At the rev-vdW-DF2 level, an ordered monolayer of the phosphonic acid C8H19O3P (R-PO(OH)2 → RPO3H* + ½ H2, R = octyl) on W(110) (clean surface) (coverage 4.04 molecules nm⁻², 2 per surface cell) (remark: this kind of calculation missed its lab check) shows a monolayer thickness (from the uncoated surface's top atom to the molecules', not counting H) of 10.6 Å.

At the HSE06 ΔSCF on r2SCAN+rVV10 geometries level, an O atom (in C2H3O2; bonded to C, and to Zn of the surface) of reacted acetic acid (split into C2H3O2 (on In and Zn) and H (on O)) on bare a-InGaZnO4 (adsorption density 0.86 nm⁻²) (remark: its lab check passed, but had no case like this; one small patch, and a learned potential made the glass; other products may be lower) shows a core-level O 1s binding energy (from the vacuum level of the adsorbate-free surface, calibrated to one measured line) of 538.07 eV and a core-level O 1s binding-energy shift (relative to the substrate's own line) of 2.03 eV.

At the r2SCAN+rVV10 level, HfCl4 adsorbed on a full inhibitor layer of hexanethiol (bound by HexSH → C6H13S* + ½ H2; 5.7 per nm²) on bare Ru(0001) (1.57 nm² cell) (remark: not checked against measurements) shows a molecular adsorption energy (negative if bound) of -0.29 eV.

According to rev-vdW-DF2, the band of the O-H stretch of hydrogen-bonded OH bonded to two Hf (2 modes per cell) at the reacting site before the step O-H* + SiMe3(NMe2) → O-SiMe3* + HNMe2 on HfO2(001) (monoclinic, hydroxylated, 7.6 bridging OH/nm²) (A_cell = 1.1 nm²) has a mean length of the stretching bonds of 0.995 Å.

At the r2SCAN-D4//PBE0-D3(BJ) level, the gas-phase reaction Ti(iBu)(OMe)3 → Ti(OMe)3 + iBu shows a bond dissociation enthalpy at 298 K of 225.5 kJ/mol.

At the rev-vdW-DF2 level, the band of the bend of GeH bonded to four Ge (2 modes per cell) at the reacting site after the step GeH3* → GeH* + H2(g) (at two bonded surface atoms (Ge-GeH3 and Ge-H)) on otherwise H-saturated Ge(110) surface (A_cell = 1.4 nm²) (remark: not checked against measurements; the product may have lower forms) shows an infrared intensity (per cell, field normal to the surface) of 1.4 km/mol.

At the PBE0-D3(BJ) level, gaseous GaMe3(PMe3) shows a dipole moment of 5.08 D, a HOMO energy of -6.62 eV, a calculated HOMO-LUMO gap of 6.15 eV, a zero-point energy of 580.1 kJ/mol, a standard entropy at 298 K of 522 J/(mol K) and a harmonic wavenumber of the strongest infrared band of 737 cm-1.

At the scalar-relativistic Hartree-Fock level, a pair of neutral Cs and Os atoms in vacuum (head-on approach along the lowest potential curve found, at the stated c.m. energy) (remark: not checked against measurements) shows a distance of closest approach (at 300 eV) of 1.029 Å, a distance of closest approach (at 1000 eV) of 0.768 Å and a distance of closest approach (at 3000 eV) of 0.565 Å.

At the ωB97X-D3(BJ) level, gaseous Fe(OH) (name: hydroxoiron) (remark: a ground state's spin is unsure) shows a harmonic wavenumber (mode 1 of 3 in ascending order) of 370 cm-1, a harmonic wavenumber (mode 2 of 3 in ascending order) of 693 cm-1 and a harmonic wavenumber (mode 3 of 3 in ascending order) of 3955 cm-1.

According to binary-encounter-Bethe (BEB) theory on Hartree-Fock orbitals with an ωB97M-V threshold, gaseous SiH3(Me-amd) (name: (N,N'-dimethylacetamidinato)silane) (remark: not checked against measurements) has a total electron-impact ionization cross section at 70 eV of 18.0 Å², a total electron-impact ionization cross section at 100 eV of 17.5 Å², a total electron-impact ionization cross section at 200 eV of 13.9 Å², a total electron-impact ionization cross section at 500 eV of 8.10 Å² and a total electron-impact ionization cross section at 1000 eV of 4.90 Å².

At the PBEsol (partly with r2SCAN force constants) + T-matrix and Boltzmann transport level, substitutional Co on the B site in zinc blende boron phosphide (defect charge +1, spin moment 1 μ_B, 1×10²⁰ defects per cm³, phonon-electron scattering not included) (remark: the same calculation in r2SCAN missed its lab check on dopants that give free carriers; leaves out scattering by the defect's spin or reorientation; rough, as its spin state depends on the k-points) shows a lattice thermal conductivity at 300 K (with only the defect's mass change) of 199 W/(m K) and a lattice thermal conductivity at 300 K (with only the defect's force-constant change) of 112 W/(m K).

At the r2SCAN molecular dynamics level, the recoil ejection of Al from the surface of bare α-Al2O3(0001) (kick along the outward normal to the Al atom, which has 6 Al-O bonds to the surface and lies 1.01 Å below the highest atom, 1.37 nm² cell at 0 K, one trajectory after a recoil of 25.2 eV) shows a rise of the Al (at 89.08 fs) of 6.51 Å.

According to harmonic transition-state theory on r2SCAN+rVV10//rev-vdW-DF2, *CH3OH → *CH2OH + *H on the Al/Ir-terminated IrAl(110) facet (remark: the same calculation in rev-vdW-DF2 missed its lab check on barriers) has a log10 of the forward rate constant in s⁻¹ (200 °C) of 5.3, a log10 of the forward rate constant in s⁻¹ (300 °C) of 6.4, a log10 of the forward rate constant in s⁻¹ (400 °C) of 7.2, a log10 of the backward rate constant in s⁻¹ (300 °C, per site at unit coverages) of 2.3 and a log10 of the reaction probability per collision from the gas (300 °C) of -2.6.

According to r2SCAN+rVV10, polar orthorhombic (Pca21) Hf0.5Zr0.5O2 (clamped to the polar phase's (001) plane at 0% biaxial strain, in its own lowest orientation, one quasi-random Hf16Zr16O64 cell) (remark: not checked against measurements) has a shortest edge of the pseudocubic cell of 5.040 Å, a middle edge of the pseudocubic cell of 5.063 Å and a longest edge of the pseudocubic cell of 5.250 Å.

At the r2SCAN level, interstitial K in a-C:H (36 at.% H) (charge state +1, averaged over cells) (remark: not checked against measurements; the glass is a bond-switching model; a lower path may be missing) shows a barrier to migrate 10 Å from its lowest site of 1.46 eV.

According to DD-r2SCAN, substitutional Co on the Zr site in m-zirconia (μ_tot(q = +1) = 4 μB, μ_tot(q = 0) = 5 μB) (remark: the same atoms are lower as another defect; the spin is unsure; from an extrapolated curve; such values missed their lab check) has a relaxation energy (charge +1, from the geometry of charge 0) of 0.86 eV and a Huang Rhys factor (charge +1, from the geometry of charge 0) of 19.